First-principles data

1. α-cristobalite SiO₂(101) surface with 4.9 single silanol groups/nm², reaction O-W(NtBu)2(NMe2)* + N2H4 → O-W(NtBu)2(NHNH2)* + HNMe2 (co-reactant's ligand exchange; following O-H* + W(NtBu)2(NMe2)2 → O-W(NtBu)2(NMe2)* + HNMe2; the grafted W is bonded to one O of the surface), slab area 1.63 nm² per cell: RPBE//r2SCAN+rVV10 (remark: r2SCAN+rVV10 missed its lab check on barriers; a higher saddle may lie on the way; a lower path may exist) barrier height ΔE‡ referenced to the adsorbed reactant state 1.57 eV, transition-state energy relative to the separated reactants 1.41 eV, back-reaction barrier from the surface-bound products 0.86 eV